Computed values

Crystal & Space group & System & Functional & Result \\
\hline
HfGeAs$_{2}$ & P2$_{1}$/m & - & PET-MAD, harmonic, on a structure that the potential relaxed and DFT didn't & lowest optical phonon at Γ (negative if imaginary) by a learned potential -6 cm⁻¹; highest phonon at Γ without the LO shift by a learned potential 313 cm⁻¹; lowest phonon among the waves that double the cell (negative if imaginary) by a learned potential -6 cm⁻¹; top of the phonon spectrum by a learned potential 313 cm⁻¹ \\
LaGeO2(PO4) & P-421m & - & r2SCAN+rVV10 & formation energy -2.63 eV per atom \\
Mo$_{2}$ZnMgN$_{4}$ & P-3m1 & - & DFT (r2SCAN) & density 7.22 g/cm³; energy above competing phases 11 meV/atom; cohesive energy 4.94 eV/atom \\
Mn$_{23}$Ta$_{6}$ & Fm-3m & double counting: fixed, bands: pbesol, kelvin: 600 & PBEsol+DMFT at 600 K with a fixed double counting, paramagnetic & paramagnet's gap by DMFT 0.0 eV; paramagnet's largest lasting local moment along one axis by DMFT 2.18 μB; largest instantaneous local moment along one axis by DMFT 2.87 μB \\
Ti6Cr6SnGe5 & P-62m & - & DFT (r2SCAN) & formation energy -0.35 eV per atom \\
Al$_{2}$Ga$_{3}$N$_{5}$ & P-6m2 & - & DFT (r2SCAN) & formation energy -0.78 eV per atom \\
WInN$_{3}$ & R-3 & - & DFT (r2SCAN) & magnetic moment 0.00 μB per atom \\
VFeZnO$_{4}$ & Imma & - & r2SCAN+U & magnetic moment 0.43 μB per atom \\
CoMg$_{2}$O$_{4}$ & P4$_{1}$22 & bands: r2scan, kelvin: 600 & r2SCAN+DMFT on the frontier bands at 600 K, paramagnetic & paramagnet's lasting local moment along one axis by DMFT on the frontier bands 1 μB \\
Mn$_{2}$Y$_{2}$Te$_{5}$ & Cm & - & r2SCAN+rVV10 & volume 33.0 Å³ per atom \\
TiBa$_{2}$F$_{6}$ & Pbca & - & r2SCAN+U & magnetic moment 0.00 μB per atom \\
PdLa$_{2}$SiO$_{6}$ & P2$_{1}$/c & - & DFT (r2SCAN) & formation energy -2.96 eV per atom \\
SrRhAl & P213 & - & DFT (r2SCAN) & magnetic moment 0.00 μB per atom \\
InRuCaGe$_{2}$ & P2$_{1}$/m & non-spin-polarized & DFT (r2SCAN) & volume 21.1 Å³ per atom \\
BeCuO$_{2}$ & Pna2$_{1}$ & - & r2SCAN+U & largest atomic moment 0.69 μB; magnetisation 0.33 T; lead of parallel spins over the best other order 5 meV per magnetic atom \\
Ru$_{3}$Ge$_{2}$ & Pnma & - & DFT (r2SCAN) & calculated band gap 0.00 eV \\
Cu2AgIn3 & Cm & - & DFT (r2SCAN) & volume 19.1 Å³ per atom \\
Au$_{2}$MoO$_{6}$C & I-42m & - & r2SCAN+rVV10 & volume 16.2 Å³ per atom \\
HgBH3Te & I-4 & - & hybrid DFT (HSE06) & calculated band gap 2.84 eV \\
VNa$_{7}$O$_{6}$ & P2$_{1}$3 & - & r2SCANh & magnetic moment 0.00 μB per atom \\
WBa$_{2}$PN$_{5}$ & P2$_{1}$/c & - & DFT (r2SCAN) & formation energy -0.94 eV per atom \\
RuMnNiLiO$_{6}$ & R3 & - & r2SCAN+U & density 5.39 g/cm³; energy above competing phases 23 meV/atom \\
Ni$_{4}$CsAs$_{7}$ & R-3 & - & hybrid DFT (HSE06) & calculated least direct gap 1.68 eV; calculated band gap with spin-orbit coupling 1.67 eV \\
Mn5Ge3C & P63/mcm & - & DFT (r2SCAN) & largest atomic moment 2.77 μB; magnetisation 1.38 T; size of the spin polarisation at Fermi level 7 %; lead of parallel spins over the best other order 11 meV per magnetic atom \\
Mn3Ni24AlGe4 & Pm-3m & - & DFT (r2SCAN) & formation energy -0.23 eV per atom \\
ZnSi$_{2}$O$_{5}$ & C222$_{1}$ & - & DFT (r2SCAN) & volume 13.0 Å³ per atom \\
SnCoBi$_{2}$O$_{6}$ & R-3m & - & r2SCAN+U+rVV10 & formation energy -1.39 eV per atom \\
TiMgN$_{2}$ & R-3m & - & the relaxation of a second structure type (r2SCAN) & calculated change of the functional's gap to the chalcopyrite form 1.97 eV; change of volume to the chalcopyrite form 27.7 % \\
Bi2Co2O5 & Pnc2 & - & r2SCAN+U+rVV10 & formation energy -1.21 eV per atom \\
Cs$_{5}$GeO$_{3}$N$_{2}$H$_{3}$ & P1 & gap: HSE06, wavelength: 589, thickness: 500 & DFT (r2SCAN) & calculated Kane energy of the transition across the least direct gap 0.18 eV \\
Cr2W2O9 & P21/c & - & DFT (r2SCAN) & volume 11.4 Å³ per atom \\
Co$_{3}$MnTa$_{2}$ & P6$_{3}$/mmc & (11-22)-oriented surface & r2SCAN+rVV10 & surface energy 3.03 J/m² \\